When RhAuSe₂ in P6₃/mmc is calculated with mBEEF, the average volume per atom is 21.9 Å³ per atom.
When In₂ZnTa in P4/mmm is calculated with r²SCAN, the calculated density is 10.55 g/cm³, the mean distance to the closest neighbouring atom is 2.979 Å, the lattice constant a is 4.221 Å, the c is 4.205 Å and the average distance from the In site to its 12 nearest neighbors is 2.981 Å.
When Ga₂Pt₂ScSr in P-3m1 is calculated with rev-vdW-DF2, the near-Fermi-level density of states (DOS, window half-width ≈ 0.2 eV) is 0.583 states/eV per atom.
We ran r²SCAN on Zr₃Ba₄O₁₀ in I4/mmm and found that its calculated band gap is 3.71 eV.